DD-PBE0 on HSE06 geometries run on β-Ga2O3, Mg_Ga–Mg_Ga center, charge 0, spin 1, on the Ga site with 4 O at a mean 1.84 Å and the Ga site with 6 O at a mean 2.00 Å, about C1 symmetry, nucleus: Ga with 4 O at 1.81 to 1.90 Å, 4.82 Å from the atom with the most spin (remark: the isotropic part lacks core polarization) finished: A_iso(⁶⁹Ga) = -32.7 MHz, axial hyperfine coupling constant b of ⁶⁹Ga (with A∥ = a + 2b) = 0.44 MHz
DD-PBE0 on HSE06 geometries run on GaN, Au_i, charge +2, spin 1/2, about Cs symmetry, nucleus: Ga with 4 N at 1.94 to 1.96 Å, 3.24 Å from the atom with the most spin (remark: the isotropic part lacks core polarization) finished: A_iso(⁶⁹Ga) = -5.82 MHz, axial hyperfine coupling constant b of ⁶⁹Ga (with A∥ = a + 2b) = 0.41 MHz